First-principles data

Within r2SCAN, HfGe (No. 63) is found to have a colour CIELAB (L*) of 77, a colour CIELAB (a*) of -2, a colour CIELAB (b*) of 4 and a colour CIELAB (C*) of 4.

Ti2O3 (Immm) was studied in HSE06, where its theoretical band gap equals 1.54 eV. Experimentally, Ti2O3 (corundum, R-3c) has a band gap of 0.2 eV (approximate, semiconducting phase below 390 K).

Within r2SCAN, Ni2Ca3Ge3 (No. 63) is found to have an absorption of a small sphere in water (400 to 700 nm) of 22 μm²/μm³ and an absorption of a small sphere in water (700 to 1350 nm) of 7.3 μm²/μm³.

Within r2SCAN, Sn9La2Ca (No. 123) is found to have a resistivity times mean free path along worst axis of 12.6 ×10⁻¹⁶ Ω m².

SnPd2Ba (No. 194) was studied in r2SCAN, where its states at Fermi level with spin-orbit coupling equals 0.57 per eV per atom.

UTlTe2Cl (No. 11) was studied in r²SCAN+rVV10, where its magnetic moment equals 0.00 μB per atom.

VKRb2S4 (No. 59) was studied in r²SCAN+rVV10, where its formation energy equals -1.34 eV per atom.

Cu7Y4O16 (No. 2) was studied in r2SCAN, where its gap slope with pressure equals 2.4 meV/GPa, its theoretical gap slope with log volume equals -0.35 eV and its hydrostatic bulk modulus equals 147 GPa.

Cd2BiNa3O6 (No. 12) was studied in r2SCAN, where its volume equals 13.0 Å³ per atom.

Cu2Mg2La (No. 12) was studied in r2SCAN, where its colour CIELAB (L*) equals 83, its colour CIELAB (a*) equals -2, its colour CIELAB (b*) equals 7 and its colour CIELAB (C*) equals 7.

K2UCl6 (P-1) was studied in HSE06, where its theoretical band gap equals 3.24 eV.

SnPdNiHf (No. 216) was studied in r2SCAN, where its mean Bader charge (Hf) equals 1.64 e, its mean Bader charge (Ni) equals -0.66 e, its mean Bader charge (Pd) equals -1.02 e and its mean Bader charge (Sn) equals 0.04 e.